First-principles data

formula  space group  system  functional  surface energy σ [J/m^2]
monoclinic Li3FeSi2O7  P2_1  (1 0 -2)-oriented surface  DFT-r2SCAN  0.78
monoclinic Fe(C4H8O2)Cl2·2H2O  P2_1/c  (1 0 1)-oriented surface  r2SCAN+rVV10  0.25
Ca3As2P  P-62m  (10-11) surface  DFT-r2SCAN  0.87
hexagonal TlNbSe2  P-6m2  (0001)-oriented surface  DFT-r2SCAN  0.23
monoclinic Zn3Te2S  Cc  (2 2 -1)-oriented surface  r2SCAN+rVV10  0.61
orthorhombic Sr2Si  Pnma  (100) surface  DFT-r2SCAN  0.63
orthorhombic YMn2B6  Immm  (1 1 0)-oriented surface  DFT-r2SCAN  2.45
monoclinic ordered AgTe0.5S1.5  Cc  (0 2 1)-oriented surface  DFT-r2SCAN  0.24
tetragonal CeRh2B2C  I4/mmm  (1 0 1)-oriented surface  DFT-r2SCAN  2.04
tetragonal MgRuSn4  I4/mcm  (1 1 0)-oriented surface  r2SCAN+rVV10  0.92
monoclinic Cd2Ge2Sb3P  C2  (2 1 0)-oriented surface  r2SCAN+rVV10  0.63
orthorhombic Ba2Ru2O7  Ima2  (1 3 0)-oriented surface  DFT-r2SCAN  0.99